First-principles data

Formula  Case  Functional  Remark  Mo-Cl bond length in the transition state (breaking bond) [Å]  abs(ν_imag) at the TS, rigid slab [cm-1]  Q_ads^TS (Bader, net) [e]  Zero-point energy correction to the forward activation energy [eV]
the reaction MoCl5* → MoCl4* + Cl* on Mo(110) precovered with 10.7 O per nm²  1.12 nm² cell  rev-vdW-DF2  the layer has a lower arrangement that the search missed; the layer rearranges into a higher form than its reference, and a lower one may exist; further bonds break past the saddle  3.18  96  -0.59  -0.01